With HSE06, we obtain for tetragonal CuAuMnGeSe4 (space group #82) (remark: doubtful: the cell and its end members may not have kept one structure) a ΔE_mix vs. I-42m Cu2MnGeSe4 and I-42m Au2MnGeSe4 of -0.800 meV/atom.
With PBEsol+SOC, we obtain for tetragonal Cs2SrH4 (cesium strontium hydride) (space group #139) a formation energy per atom of -0.3 eV per atom.
With PET-OMAD-S (machine-learned potential), we obtain for MgV2S2O4 (space group C2/m) a cell volume per atom of 15 Å³/atom.
With PBEsol, we obtain for CrFe4Co (space group F-43m) (on the lattice of CrFe4Pd) (remark: doubtful; without LO-TO splitting) a maximum zone-center phonon frequency (no LO-TO splitting) of 414 cm^-1.
Calculations on SrGaSb (space group P3m1) with PET-OMAD-S (machine-learned potential) yield a stiffness matrix element C44 of 30.77 GPa, a ν (Hill average) of 0.278, an aggregate compressional wave velocity V_P of 3.423 km/s, a polycrystalline transverse sound velocity of 1.898 km/s and an elastic Debye temperature θ_D of 206.2 K.
Calculations on hexagonal MoN2 (molybdenum nitride) (space group #194) (-2.4% uniaxial strain along [11-20]) with AM05 yield a theoretical E_g of 0.8 eV.
Calculations on rhombohedral InGa2BSb4 (space group #160) with r²SCAN yield a mean density of states in a window of roughly ±0.2 eV centred on E_F of 0.058 states/eV per atom.
With PBEsol, we obtain for tetragonal Y6Co4NiPd intermetallic (space group #139) a lowest optical phonon frequency at Γ (imaginary shown as negative) of 65.84 cm^-1.